DFT results

Formula, Symmetry, System, Theory, Result
ZrAu, P4/nmm, -, LAK, electronic density of states near the Fermi level (within about 0.2 eV) 0.504 states/eV per atom; average electron speed at the Fermi level 4.822 10⁵ m/s
SrIn5, P6/mmm, -, DFT (r2SCAN), electronic density of states near the Fermi level (within about 0.2 eV) 0.470 states/eV per atom; directionally averaged bare plasma frequency 5.854 eV; ab-plane unscreened plasma frequency 6.476 eV; c-axis Drude plasma frequency 4.352 eV; direction-averaged ρλ 13.67 10⁻¹⁶ Ω m²; resistivity–mean free path product in the basal plane 11.78 10⁻¹⁶ Ω m²
La2Ir2Au, Immm, -, DFT-PBEsol, electronic density of states near the Fermi level (within about 0.2 eV) 0.700 states/eV per atom; directionally averaged bare plasma frequency 3.845 eV; direction-averaged ρλ 15.93 10⁻¹⁶ Ω m²
Ag3BiSe4, C2/m, -, DFT (LDA), electronic density of states near the Fermi level (within about 0.2 eV) 0.382 states/eV per atom
Mg2AuN, R3m, -, WC, electronic density of states near the Fermi level (within about 0.2 eV) 0.153 states/eV per atom; average electron speed at the Fermi level 6.800 10⁵ m/s
monoclinic tungsten diphosphide, -, uniaxially strained by -1.5% along [100], DFT-PBEsol, electronic density of states near the Fermi level (within about 0.2 eV) 0.266 states/eV per atom; strain-induced change in total energy 4.223 meV/atom; uniaxial stress (tension positive) -6.359 GPa
V2PtS2Se4, P3m1, -, DFT (LDA), electronic density of states near the Fermi level (within about 0.2 eV) 0.525 states/eV per atom; spin polarisation of the electronic states near the Fermi level 54.66 %; maximum spin magnetic moment on a single atom 1.130 μ_B
Ag4Pd4Ge, I4/mmm, -, GAM, electronic density of states near the Fermi level (within about 0.2 eV) 0.421 states/eV per atom
SnGe, P3m1, -, hybrid DFT (HSE06), electronic density of states near the Fermi level (within about 0.2 eV) 0.077 states/eV per atom
Zn3Cd, R-3m, on the lattice of Zn3In, hybrid DFT (HSE06), electronic density of states near the Fermi level (within about 0.2 eV) 0.338 states/eV per atom
MoPd5, Cmmm, -, PBEsol+SOC, electronic density of states near the Fermi level (within about 0.2 eV) 0.875 states/eV per atom
CaRuSn, P4/nmm, -, LAK, electronic density of states near the Fermi level (within about 0.2 eV) 0.346 states/eV per atom